Simulation summary

Task: estimate the AM05 result for PtCoSi2 in Pmn21.
Answer: atomic volume 13.1 Å³ per atom

Q: What does PET-OMAD-S (machine-learned potential) give for AgGaC in F-43m, No. 216?
A: The atomic volume is 13.5 Å³ per atom.

Q: What does HSE06 give for SiGe in P3m1?
A: The theoretical Eg is 1.04 eV.
In the lab, Si0.5Ge0.5 (alloy, amorphous) shows an optical gap of 1.45 eV (film, hydrogenated a-Si,Ge:H, about 50 at.% Ge, glow discharge, Tauc plot).

Q: What does MACE-MPA-0 (machine-learned potential) give for Mn₃AuZn₂ in Cmmm, No. 65 (-1.6% uniaxial strain along [001])?
A: The atomic volume is 14.7 Å³ per atom.

Q: What does optB88-vdW give for VPtTe₄ in P2/m, No. 10 (+2.25% shear strain between [100] and [010])?
A: The magnetic moment per atom is 0.27 μB per atom.

Task: estimate the PET-OMat-S+D3(BJ) (machine-learned potential) result for In3P2As in Cm (-1% biaxial strain in the (001) plane).
Answer: atomic volume 26.2 Å³ per atom

Task: estimate the PET-OMat-S (machine-learned potential) result for GeSi3C3Sn in Pm (-2.4% biaxial strain in the (010) plane).
Answer: atomic volume 13.8 Å³ per atom

Task: estimate the PBEsol result for Y₂Mn₂O₇ in Fd-3m, No. 227 (+2% biaxial strain in the (110) plane, other dimensions held).
Answer: harmonic average of the effective mass of holes over crystal directions 1.872 m_e, largest atomic spin magnetic moment 2.816 Bohr magnetons, E_strain 12.12 meV per atom and mean in-plane stress (negative in compression) 8.992 GPa

Q: What does MACE-MPA-0 (machine-learned potential) give for Si2CGe in P-4m2 (remark: doubtful: it relaxed to a cell whose proportions differ from the given one's by over 8%)?
A: The C44 is 52.79 GPa, the Voigt-Reuss-Hill Poisson ratio ν_VRH is 0.324 and the HV (empirical estimate) is 6.666 GPa.

Q: What does GFN1-xTB (tight binding) give for SnSiGe₂ in P3m1, No. 156 (+2% biaxial strain in the (0001) plane)?
A: The E_strain is 7.490 meV per atom and the mean in-plane stress (negative in compression) is 2.286 GPa.

Q: What does PBEsol give for Y2InN3 in P-3m1 (remark: doubtful)?
A: The harmonic average of the effective mass of holes over crystal directions is 0.559 m_e.

Q: What does PBE give for BiNb2SbS4 in P-3m1 (+1% biaxial strain in the (0001) plane, other dimensions held)?
A: The E_strain is 2.448 meV per atom and the mean in-plane stress (negative in compression) is 1.970 GPa.

Q: What does PBE give for LuY in R-3m, No. 166?
A: The electronic density of states near the Fermi level (within about 0.2 eV) is 1.584 states/eV per atom, the mean Fermi velocity ⟨vF⟩ is 3.046 10⁵ m/s and the total energy with respect to the P-6m2 structure is 33.95 meV per atom.

Task: estimate the PW91 result for SnTe (tin telluride) in Fm-3m, No. 225 (on the lattice of GeTe) (remark: doubtful).
Answer: electronic density of states near the Fermi level (within about 0.2 eV) 0.110 states/eV per atom

Task: estimate the PBE result for SnSi₅C₆ in C2, No. 5 (at 5 GPa).
Answer: effective mass of electrons 0.29 m_e

Task: estimate the r²SCAN result for BaSrTi2O6 in Amm2 (remark: doubtful: it includes the strain energy of another functional's geometry).
Answer: formation enthalpy -3.47 eV/atom